Simulation summary

[r2SCAN] HgBe3Te4 (I-42m, tetragonal): volume = 25.4 Å³/atom
[r2SCAN, for the best-conducting or the mean polarisation] gamma TiAl (remark: above a zero of ε1 at 1.44 eV that is too damped to count): energy of the lowest plasmon for the best-conducting or the mean polarisation = 17.10 eV
[HSE06] Sr2GeO4 (Fddd, orthorhombic): theoretical least direct gap = 5.35 eV
[phonons alone in PBEsol, at 300 K] LaAu2Si2 (I4/mmm, tetragonal): mean free path of electrons at 300 K = 11.5 nm
[r2SCAN] BaNb2O6 (P4, tetragonal): theoretical Kane energy of the transition across the least direct gap = 0.01 eV
[vdW-DF3-opt2] Ir3O6(O2) (P2/m, monoclinic): volume = 11.1 Å³/atom
[r2SCAN+rVV10] Cs2CaBr4 (I4/mmm, tetragonal): formation energy = -2.19 eV/atom
[PBEsol] LiPt2Ga (I4/mmm): logarithmic mean energy of the phonons that couple = 12.8 meV, product of λ and the phonons' mean square energy = 67 meV²